optB88-vdW//rev-vdW-DF2 gives RhO adsorbed on Rh(111) (remark: the same calculation in rev-vdW-DF2 missed its lab check) a formation energy relative to Rh(s), H2O(g) and H2(g) of 1.91 eV.
rev-vdW-DF2 predicts that Ru(CH3C(O)CHC(CH2)O) on the Ru(10-11) surface (remark: this method missed its lab check) has an energy of formation from Ru(s), CH4(g), H2O(g) and H2(g) of 4.19 eV.
optB88-vdW//rev-vdW-DF2 gives Ti(N(CH3)2)2 adsorbed on Si-terminated C49-TiSi2(021) (axes a < c < b) (remark: the same calculation in rev-vdW-DF2 missed its lab check) an energy of formation from Ti(s), CH4(g), NH3(g) and H2(g) of 0.77 eV.
HSE06 (relaxed in HSE06) predicts that a single H2 molecule in an interstitial position in amorphous 1:1 Ga-Zn oxide (mean over sites beside voids, Fermi level at the conduction band minimum, against H2 gas) (remark: a learned potential made the glass; not checked against measurements) has an E_form (molecular H2, charge 0) of 0.23 eV.